{"formula": "Ga5N2PAs2", "sg": "No. 160", "xc": "HSE06 hybrid DFT", "volume [Å³/atom]": 17.5}
{"formula": "ordered Mg0.2Hg0.8Se", "sg": "No. 160", "xc": "r2SCAN meta-GGA", "volume [Å³/atom]": 28.9}
{"formula": "ordered InP0.5Sb0.5", "sg": "No. 160", "xc": "HSE06 hybrid DFT", "volume [Å³/atom]": 30.2}
{"formula": "Sr3GaO", "sg": "No. 221", "xc": "optB88-vdW", "volume [Å³/atom]": 26.8}
{"formula": "Al3B2As5", "sg": "No. 44", "case": "+3% biaxial strain parallel to (100)", "xc": "DFT (PBEsol)", "volume [Å³/atom]": 19.7}
{"formula": "Sr2B2S5", "sg": "P1", "xc": "DFT (PBEsol)", "volume [Å³/atom]": 24.7}
{"formula": "Ti2V3C4", "sg": "No. 12", "xc": "HSE06 hybrid DFT", "volume [Å³/atom]": 10.0}
{"formula": "ordered CuAl0.5Ga0.5I4", "sg": "No. 5", "xc": "r2SCAN meta-GGA", "volume [Å³/atom]": 37.9}